r²SCAN+rVV10 predicts that SiOS (I2_12_12_1) has a net magnetization of 0.0 Bohr magnetons per atom.
r²SCAN gives Ti2Ta2N3 (R-3m) a net magnetization of 0.0 Bohr magnetons per atom.
r²SCAN predicts that WS2 (Pnma) has a net magnetization of 0.0 Bohr magnetons per atom.
r²SCAN predicts that Ag2HfGeO5 (Pbcn) has a net magnetization of 0.0 Bohr magnetons per atom.
r²SCAN+U predicts that FeMoO3 (P-31c) has a net magnetization of 0.0 Bohr magnetons per atom.
r²SCAN predicts that Sc3O5 (P21/c) (remark: the magnetic order is undecided) has a net magnetization of 0.1 Bohr magnetons per atom.
r²SCAN predicts that CaZrAs (P4/nmm) has a net magnetization of 0.0 Bohr magnetons per atom.
r²SCAN gives FeB3 (C2/m) (remark: the magnetic order is undecided) a net magnetization of 0.0 Bohr magnetons per atom.